compound	space group	case	method	defect formation energy [eV]
HfTiN	#65	neutral N vacancy (VN), μ_N at the N-rich limit	r²SCAN	4.05
ZrTaN3	#73	neutral N vacancy (VN), μ_N at the N-rich limit	r²SCAN	3.08
Ca2InN	#63	neutral In vacancy (VIn), μ_In at the In-rich limit	LDA	1.38
SrCd2As2	#164	neutral Cd vacancy (VCd), μ_Cd at the Cd-rich limit	r2SCAN+rVV10	1.82
BaDy2MnO5	Pnma	neutral O vacancy, O-rich	r2SCAN+U	6.37
Zr4InN2	Cmcm	neutral N vacancy, N-rich	r²SCAN	4.23
YSc2N3	#164	neutral N vacancy (VN), μ_N at the N-rich limit	r²SCAN	2.87
HgCdTeS	#26	neutral Cd vacancy (VCd), μ_Cd at the Cd-rich limit	r2SCAN+rVV10	2.40
BaPb3O4	#164	neutral O vacancy (VO), μ_O at the O-rich limit	r2SCAN+rVV10	3.09
HgRh2S4	#227	neutral Rh vacancy (VRh), μ_Rh at the Rh-rich limit	r²SCAN	4.18
InAlSe2	I4/mcm	neutral In vacancy, In-rich	r²SCAN	0.50
ScSbS3	P21/m	neutral S vacancy, S-rich	HSE06+D3	2.51
rutile hafnium oxide	#136	neutral O vacancy (VO), μ_O at the O-rich limit	r²SCAN	7.31
Ag4SnSe5	#87	neutral Ag vacancy (VAg), μ_Ag at the Ag-rich limit	r²SCAN	0.68
SrCu2GeSe4	#40	neutral Se vacancy (VSe), μ_Se at the Se-rich limit	r²SCAN	1.77
Fe5Ir3	#65	neutral Ir vacancy (VIr), μ_Ir at the Ir-rich limit	r²SCAN	1.75
Zn5SeS4	I-4m2	neutral Zn vacancy, Zn-rich	r2SCAN+rVV10	4.02
SrPd2In5	#71	neutral In vacancy (VIn), μ_In at the In-rich limit	r²SCAN	1.01
AgCdInSe3	#8	neutral Ag vacancy (VAg), μ_Ag at the Ag-rich limit	r2SCAN+rVV10	0.52
BaNpO4	#57	neutral O vacancy (VO), μ_O at the O-rich limit	r2SCAN+U	3.31
Ba2NiScPO3	P4/nmm	neutral O vacancy, O-rich	PBEsol	5.67
Ac2Ga2Te	#166	neutral Te vacancy (VTe), μ_Te at the Te-rich limit	r2SCAN+rVV10	4.49
Sc2Mg2Pd	#139	neutral Sc vacancy (VSc), μ_Sc at the Sc-rich limit	r²SCAN	1.43
spinel CdSc2Se4	-	neutral Cd vacancy (VCd), μ_Cd at the Cd-rich limit	r2SCAN+rVV10	3.14